Simulation summary

tetragonal GaCo2Y3 (P4/mmm) / HSE03 (remark: doubtful) / spin polarisation near the Fermi level: 5.88 %
BaMoF6 (R-3) / r²SCAN / spin polarisation near the Fermi level: 100 % / largest local spin magnetic moment μ_spin: 1.295 μ_B
rhombohedral Ge2MoSiO6 (R3) / r2SCAN+rVV10 / spin polarisation near the Fermi level: 99.98 % / largest local spin magnetic moment μ_spin: 1.258 μ_B
Ni2AuCu (C2/m) / r²SCAN / spin polarisation near the Fermi level: -60.48 % / largest local spin magnetic moment μ_spin: 0.632 μ_B
cubic perovskite BaRuO3 (Pm-3m) / OFR2 / spin polarisation near the Fermi level: -10.87 %
cubic CuTi3 (Fm-3m), using the Ti3Ir cell parameters / HSE / spin polarisation near the Fermi level: -22.85 % / largest local spin magnetic moment μ_spin: 1.700 μ_B
CoPdCu2N (P4/mmm), -1.5% biaxial strain in the (001) plane / r²SCAN / spin polarisation near the Fermi level: -59.76 % / largest local spin magnetic moment μ_spin: 1.717 μ_B / average in-plane stress (tensile positive): -3.340 GPa
ErPt5 (P6/mmm) / r²SCAN / spin polarisation near the Fermi level: -50.73 % / largest local spin magnetic moment μ_spin: 2.800 μ_B